DFT results

| crystal | case | method | remark | result |
|---|---|---|---|---|
| reaction Sc(acac)* → Sc* + acac* on Al/Sc-terminated Al3Sc(111) | acac: acetylacetonate | rev-vdW-DF2 | this method puts whole depositions too far uphill | energy of reaction with all species adsorbed separately 1.34 eV |
| elementary step SiH2CH3* → CH3* + SiH2* on CoSi2(110) with mixed Co/Si termination | - | optB88-vdW//rev-vdW-DF2 | not checked against measurements | energy of reaction with all species adsorbed separately 0.39 eV |
| the reaction AlCl* + H* → Al* + HCl* on Al-terminated θ-CuAl2(001) | - | r²SCAN+rVV10//rev-vdW-DF2 | this method puts whole depositions too far uphill | energy of reaction with all species adsorbed separately 1.24 eV |
| bare Cu(111) | reaction C4H9S* → C4H9* + S* at a full inhibitor layer of butanethiol (bound by BuSH → C4H9S* + ½ H2; 6.1 per nm²), 1.48 nm² cell | r²SCAN+rVV10 | this method missed its lab check on layers' densities and losses; the products may lie far above their lowest places | ΔE_rxn to the adsorbed products 1.39 eV |
| bare Ru(0001) surface | reaction C6H13S* → C6H12 + SH* at a full inhibitor layer of hexanethiol (bound by HexSH → C6H13S* + ½ H2; 5.7 per nm²), surface cell area 1.57 nm² | optB88-vdW//r²SCAN+rVV10 | r2SCAN+rVV10 missed its lab check on layers' densities and losses | ΔE_rxn to the adsorbed products 1.30 eV |
| amorphous Si2N2O surface bearing 1.7 NH2 groups, 3.4 OH groups and 3.4 NH groups per square nanometer | etch step (*NH)2(*O)Si(OH) + HF(g) → (*NH)(*O)SiF(OH) + *NH2 (HF breaking the Si-N back bond), Si site with initial bond lengths Si-O 1.62, 1.66 Å and Si-N 1.70, 1.73 Å, breaking the 1.73 Å bond, 1.18 nm² cell | HSE06-D3(BJ)//r²SCAN+rVV10 | not checked against measurements; its edge-sharing tetrahedra may be unusually reactive; one patch of a glass that a learned potential made; one site of one small amorphous model; the surface is metastable, as it has a lower form | energy of reaction (infinitely separated reactants to product) -0.89 eV |
| bare Mo(110) | reaction [O]* + Ru(tmm)(CO)3 → [O]Ru(tmm)(CO)2* + CO (Ru(tmm)(CO)3 = tricarbonyl(trimethylenemethane)ruthenium) at a full inhibitor layer of acetic acid (bound by AcOH → C2H3O* + O* + ½ H2; 3.9 per nm²), 1.54 nm² cell | rev-vdW-DF2//r²SCAN+rVV10 | not checked against measurements; the separated products may be too high | E(separated products) − E(separated reactants) 1.07 eV |
| AlF2* → AlF* + F* on Ir(111) | - | optB88-vdW//rev-vdW-DF2 | this method puts whole depositions too far uphill | energy of reaction with all species adsorbed separately 1.12 eV |